Computed values

At the PBE0-D3(BJ)//ωB97X-D3(BJ) level, the gas-phase dissociative electron attachment e⁻ + HfCpMe2 → HfCpMe⁻ + CH3 (remark: not checked against measurements) shows a 0 K thermochemical threshold energy of 2.71 eV.
According to r2SCAN-D4//ωB97X-D3(BJ), the gas-phase dissociative electron attachment e⁻ + HiPr-fmd → (CH3)2CHNHCHNC(CH3)2⁻ + H (parent molecule: N,N'-diisopropylformamidine) (remark: not checked against measurements) has a 0 K thermochemical threshold energy of 3.36 eV.
At the B2GP-PLYP-D3(BJ)//ωB97X-D3(BJ) level, the gas-phase dissociative ionization e⁻ + GaEt2Cl → GaEtCl + C2H5⁺ + 2 e⁻ (remark: not checked against measurements) shows a 0 K thermochemical threshold energy of 11.00 eV.
According to CCSD(T)//ωB97X-D3(BJ), the H⁺ + Fe + 2e⁻ channel in the electron ionization of gas-phase FeH (remark: not checked against measurements; spin-contaminated) has a 0 K thermochemical threshold energy of 15.38 eV.
According to PBE0-D3(BJ)//ωB97X-D3(BJ), the gas-phase fragmentation of ZnCl(OCH$_2$CF$_3$) into separated OCH$_2$CF$_3$⁺ (isomerized) and ZnCl⁻ ions by inelastic electron scattering (remark: not checked against measurements) has a 0 K thermochemical threshold energy of 9.40 eV.
According to ωB97M-V//ωB97X-D3(BJ), the gas-phase dissociative electron attachment e⁻ + n-C3F7I → C2F5 + CF2I⁻ (parent molecule: heptafluoro-1-iodopropane) (remark: not checked against measurements) has a 0 K thermochemical threshold energy of 1.19 eV.
At the B2GP-PLYP-D3(BJ)//ωB97X-D3(BJ) level, GeCl$_2$⁻ formation through loss of neutral C$_2$H$_4$ in DEA to gaseous GeCl$_2$(C$_2$H$_4$) (remark: not checked against measurements) shows a 0 K thermochemical threshold energy of -1.13 eV.
According to CCSD(T)//ωB97X-D3(BJ), the gas-phase reaction e + SCl$_2$ → SCl + Cl⁺ + 2e (remark: not checked against measurements) has a 0 K thermochemical threshold energy of 15.42 eV.
According to PBE0-D3(BJ)//ωB97X-D3(BJ), the electron-impact fragmentation of Ir(SiH$_3$)(CO)$_4$ gas into the anion Ir(SiH$_3$)(CO)$_3$⁻ and the cation CO⁺ (remark: not checked against measurements) has a 0 K thermochemical threshold energy of 13.25 eV.
According to CCSD(T)//ωB97X-D3(BJ), the gas-phase dissociative electron attachment e⁻ + BMe(OEt) → B(OEt) + CH3⁻ (remark: not checked against measurements) has a 0 K thermochemical threshold energy of 2.23 eV.
According to ωB97M-V//ωB97X-D3(BJ), the gas-phase dissociative ionization e⁻ + TaF5(PMe3) → TaF4(PMe3) + F⁺ + 2 e⁻ (remark: not checked against measurements) has a 0 K thermochemical threshold energy of 23.63 eV.
At the ωB97M-V//ωB97X-D3(BJ) level, the gas-phase dissociative ionization e⁻ + NbF5(CO) → NbF4(CO)⁺ + F + 2 e⁻ (remark: not checked against measurements) shows a 0 K thermochemical threshold energy of 13.08 eV.
At the CCSD(T)//ωB97X-D3(BJ) level, the gas-phase dissociative ionization e⁻ + IrI(CO)3 → IrI(CO)2 + CO⁺ + 2 e⁻ (remark: not checked against measurements) shows a 0 K thermochemical threshold energy of 15.51 eV.
According to PBE0-D3(BJ)//ωB97X-D3(BJ), the gas-phase dissociative ionization e⁻ + Ti(OEt) → Ti⁺ + OEt + 2 e⁻ (remark: not checked against measurements; a ground state's spin is unsure; a structure keeps a stray imaginary mode) has a 0 K thermochemical threshold energy of 10.51 eV.
At the CCSD(T)//ωB97X-D3(BJ) level, the reaction SnBrI(g) + e⁻ → SnBr⁺(g) + I(g) + 2e⁻ (remark: not checked against measurements) shows a 0 K thermochemical threshold energy of 9.71 eV.
According to PBE0-D3(BJ)//ωB97X-D3(BJ), electron-impact dissociative attachment of IrFCl3 gas forming IrCl3 and F⁻ (remark: not checked against measurements) has a 0 K thermochemical threshold energy of -0.06 eV.
According to B2GP-PLYP-D3(BJ)//ωB97X-D3(BJ), the gas-phase dissociative ionization e⁻ + SiHMe2 → SiHMe⁺ + CH3 + 2 e⁻ (remark: not checked against measurements) has a 0 K thermochemical threshold energy of 10.93 eV.
According to ωB97M-V//ωB97X-D3(BJ), the reaction SiHFCl(g) + e⁻ → SiHCl⁺(g) + F(g) + 2e⁻ (remark: not checked against measurements) has a 0 K thermochemical threshold energy of 14.11 eV.
At the ωB97M-V//ωB97X-D3(BJ) level, the gas-phase dissociative ionization e⁻ + Zr(OMe)4(CO) → Zr(OMe)3(CO) + OCH3⁺ (rearranged) + 2 e⁻ (remark: not checked against measurements) shows a 0 K thermochemical threshold energy of 11.60 eV.
At the r2SCAN-D4//ωB97X-D3(BJ) level, dissociative electron attachment to gas-phase IrH(PF$_3$)$_4$ yielding H⁻ and Ir(PF$_3$)$_4$ (remark: not checked against measurements) shows a 0 K thermochemical threshold energy of 2.78 eV.
According to CCSD(T)//ωB97X-D3(BJ), the gas-phase reaction e + AlFBr → AlF + Br⁺ + 2e (remark: not checked against measurements) has a 0 K thermochemical threshold energy of 13.84 eV.
According to ωB97M-V//ωB97X-D3(BJ), the fragmentation of gaseous Si(SiH$_3$)$_3$ into Si(SiH$_3$)$_2$ and SiH$_3$⁻ upon electron capture (remark: not checked against measurements) has a 0 K thermochemical threshold energy of 1.09 eV.
At the PBE0-D3(BJ)//ωB97X-D3(BJ) level, the electron-impact fragmentation of C$_2$F$_5$CH=CH$_2$ gas into the cation CH$_2$CHCF$_2$CF$_2$⁺ and the atomic anion F⁻ (parent molecule: 3,3,4,4,4-pentafluoro-1-butene) (remark: not checked against measurements) shows a 0 K thermochemical threshold energy of 10.28 eV.
At the PBE0-D3(BJ)//ωB97X-D3(BJ) level, the gas-phase dissociative electron attachment e⁻ + IrCl3Br → IrCl3⁻ + Br (remark: not checked against measurements; includes a large, rough spin-orbit shift; a ground state's spin is unsure) shows a 0 K thermochemical threshold energy of -1.39 eV.
At the B2GP-PLYP-D3(BJ)//ωB97X-D3(BJ) level, the gas-phase dissociative electron attachment e⁻ + Sn(NHMe)(NEtMe) → Sn(NHMe)⁻ + NEtMe (remark: not checked against measurements) shows a 0 K thermochemical threshold energy of 2.18 eV.
According to CCSD(T)//ωB97X-D3(BJ), the gas-phase ion-pair dissociation e⁻ + CF$_3$CH$_2$CF$_3$ → CF$_3$CHCF$_3$⁺ (rearranged) + H⁻ + e⁻ (parent molecule: 1,1,1,3,3,3-hexafluoropropane) (remark: not checked against measurements) has a 0 K thermochemical threshold energy of 13.18 eV.
At the B2GP-PLYP-D3(BJ)//ωB97X-D3(BJ) level, the gas-phase dissociative electron attachment e⁻ + GeEtCl2 → GeEtCl⁻ + Cl (remark: not checked against measurements) shows a 0 K thermochemical threshold energy of 1.64 eV.
At the ωB97M-V//ωB97X-D3(BJ) level, the reaction MnF$_3$(g) + e⁻ → MnF$_2$⁺(g) + F(g) + 2e⁻ (remark: not checked against measurements) shows a 0 K thermochemical threshold energy of 14.28 eV.
According to ωB97M-V//ωB97X-D3(BJ), the gas-phase dissociative electron attachment e⁻ + Si(OH)(OtBu)3 → Si(OtBu)3 + OH⁻ (remark: not checked against measurements) has a 0 K thermochemical threshold energy of 4.29 eV.
According to r2SCAN-D4//ωB97X-D3(BJ), the gas-phase dissociative ionization e⁻ + Ir(Me-amd)(CO)2 → Ir(CO)2 + Me-amd⁺ (rearranged) + 2 e⁻ (Me-amd: N,N'-dimethylacetamidinato) (remark: not checked against measurements) has a 0 K thermochemical threshold energy of 12.61 eV.
According to ωB97M-V//ωB97X-D3(BJ), the gas-phase dissociative ionization e⁻ + PH2(OSiMe3) → PH(OSiMe3) + H⁺ + 2 e⁻ (remark: not checked against measurements) has a 0 K thermochemical threshold energy of 16.71 eV.
According to PBE0-D3(BJ)//ωB97X-D3(BJ), the gas-phase reaction e + ScF$_2$ → ScF + F⁺ + 2e (remark: not checked against measurements) has a 0 K thermochemical threshold energy of 23.87 eV.